DFT results

We ran DFT (PBEsol) on the (11-20) Ga2NP surface in P3m1 (d_slab = 5.3 Å) and found that its calculated band gap is 1.0 eV. We ran DFT (PBEsol) on the (100) MoNiPt surface in Imm2 (d_slab = 6.7 Å) and found that its surface energy is 2.9 J/m2. We ran DFT (PBEsol) on As4Ga3In2P in I-4m2 (remark: without LO-TO splitting) and found that its top optical phonon is 325 cm-1. When a 2D sheet of S2Se2SnZr in Pm (1-layer slab) is calculated with HSE06 hybrid DFT, the calculated smallest direct gap is 1.259 eV.